Task: estimate the rSCAN result for TlIn2SbS4 (space group I-42m, no. 121) (remark: doubtful: it includes the strain energy of another functional's geometry).
Answer: enthalpy of mixing ΔH_mix from the I-43m end members Tl3SbS4 and In3SbS4 0.190 meV/atom